Cs4W3Mo3O20 (C2) by r2SCAN → theoretical density 4.77 g/cm³, decomposition energy (negative if stable) 22 meV/atom, atomisation energy per atom 5.64 eV per atom
Sc3PtO (Pm-3m), no spin by r2SCAN → theoretical density 7.16 g/cm³, atomisation energy per atom 5.99 eV per atom, density of states at the Fermi energy 1.163 per eV per atom
Ge3TeI2Br2 (Cm) by r2SCAN+rVV10 → theoretical density 5.02 g/cm³, atomisation energy per atom 2.88 eV per atom
BaSeO4 (I41/a) by r2SCAN → theoretical density 4.88 g/cm³, decomposition energy (negative if stable) 23 meV/atom, atomisation energy per atom 4.51 eV per atom
KBeAs (C2/m) by r2SCAN → theoretical density 2.79 g/cm³, decomposition energy (negative if stable) -103 meV/atom, atomisation energy per atom 3.06 eV per atom
Cs2NaCoF6 (Fm-3m) by r2SCAN+rVV10 → theoretical density 4.80 g/cm³, decomposition energy (negative if stable) 12 meV/atom, atomisation energy per atom 4.11 eV per atom
PrInSn2 (P4/mmm) by r2SCAN → theoretical density 7.60 g/cm³, decomposition energy (negative if stable) 5 meV/atom, density of states at the Fermi energy 0.40 per eV per atom
ordered Ba0.5Sr0.5Ga2 (P6/mmm) by r2SCAN → theoretical density 5.12 g/cm³, decomposition energy (negative if stable) 2 meV/atom, atomisation energy per atom 3.12 eV per atom, density of states at the Fermi energy 0.50 per eV per atom
Ag3GaBr4 (Pm-3m) by r2SCAN+rVV10 → theoretical density 5.98 g/cm³, decomposition energy (negative if stable) 161 meV/atom, atomisation energy per atom 2.72 eV per atom, density of states at the Fermi energy 0.03 per eV per atom
HfCu (Pm-3m) by r2SCAN → theoretical density 12.07 g/cm³, atomisation energy per atom 5.27 eV per atom, density of states at the Fermi energy 0.66 per eV per atom
elpasolite Cs2LiYCl6 (Fm-3m) by r2SCAN+rVV10 → theoretical density 3.41 g/cm³, decomposition energy (negative if stable) -28 meV/atom, atomisation energy per atom 4.08 eV per atom [measured: density = 3.31 g/cm³]
RbP (P212121) by r2SCAN → theoretical density 3.09 g/cm³, decomposition energy (negative if stable) 5 meV/atom, atomisation energy per atom 2.59 eV per atom